Computed values

The (02-21) face of copper(II) hydrogen phosphate (CuHPO4) [R-3] (terminated by O (out of CuO), with H, 3 O, P, Cu (out of CuO), O, O, HPO, CuO, Cu, HPO, O, 2 O, 2 O, O, HPO, Cu, CuO, HPO, O, O and CuO beneath, from the bulk band edges) was studied in HSE06, where its electron affinity equals 4.57 eV.